{"compound": "Au2Ag3", "space_group": "R-3m", "method": "EAM (force field)", "modulus of rigidity (Hill average) [GPa]": 33.08, "VRH Young's modulus [GPa]": 91.03, "elastic tensor component C11 [GPa]": 187.1, "elastic tensor component C12 [GPa]": 106.0, "elastic tensor component C13 [GPa]": 84.94, "elastic tensor component C33 [GPa]": 177.2}
{"compound": "Tl2Te (thallous telluride)", "space_group": "P-3m1", "method": "DFT (r2SCAN)", "modulus of rigidity (Hill average) [GPa]": 9.48, "VRH Young's modulus [GPa]": 24.01, "elastic tensor component C11 [GPa]": 37.75, "elastic tensor component C12 [GPa]": 12.09, "elastic tensor component C13 [GPa]": 13.23}
{"compound": "Cd3LaZr2", "space_group": "P4/mmm", "method": "SevenNet-l3i5 (machine-learned potential)", "remark": "doubtful: it relaxed to a cell whose proportions differ from the given one's by over 8%", "modulus of rigidity (Hill average) [GPa]": 23.13, "VRH Young's modulus [GPa]": 62.40, "elastic tensor component C11 [GPa]": 88.04, "elastic tensor component C12 [GPa]": 51.17, "elastic tensor component C13 [GPa]": 64.15, "elastic tensor component C33 [GPa]": 85.70}
{"compound": "K4Cu2PSb", "space_group": "Amm2", "method": "DFT (r2SCAN)", "modulus of rigidity (Hill average) [GPa]": 10.21, "VRH Young's modulus [GPa]": 26.67, "Poisson's ratio νH in the Hill approximation": 0.306, "longitudinal acoustic velocity (polycrystalline average) [km s⁻¹]": 3.446, "transverse acoustic velocity vT in polycrystalline form [km s⁻¹]": 1.822}
{"compound": "Sc2GaAl2N5", "space_group": "I-4m2", "method": "PET-OMat-S+D3(BJ) (machine-learned potential)", "modulus of rigidity (Hill average) [GPa]": 71.83, "VRH Young's modulus [GPa]": 188.8, "elastic tensor component C11 [GPa]": 312.4, "elastic tensor component C12 [GPa]": 56.95, "elastic tensor component C13 [GPa]": 136.0, "elastic tensor component C33 [GPa]": 239.0}
{"compound": "SrMnZnP", "space_group": "P4/nmm", "method": "PET-OMat-S (machine-learned potential)", "modulus of rigidity (Hill average) [GPa]": 20.55, "VRH Young's modulus [GPa]": 54.32, "elastic tensor component C11 [GPa]": 101.0, "elastic tensor component C12 [GPa]": 44.66, "elastic tensor component C13 [GPa]": 25.76, "elastic tensor component C33 [GPa]": 74.05}
{"compound": "LiTiIrSn", "space_group": "F-43m", "method": "PET-OMat-S (machine-learned potential)", "modulus of rigidity (Hill average) [GPa]": 61.97, "VRH Young's modulus [GPa]": 162.2, "elastic tensor component C11 [GPa]": 192.7, "elastic tensor component C12 [GPa]": 116.0, "elastic tensor component C44 [GPa]": 85.49, "Poisson's ratio νH in the Hill approximation": 0.309}
{"compound": "Sr3In3Ge2TaO14", "space_group": "P321", "method": "DFT-PBEsol", "modulus of rigidity (Hill average) [GPa]": 15.91, "VRH Young's modulus [GPa]": 45.16, "elastic tensor component C11 [GPa]": 112.5, "elastic tensor component C12 [GPa]": 89.78, "elastic tensor component C13 [GPa]": 63.35}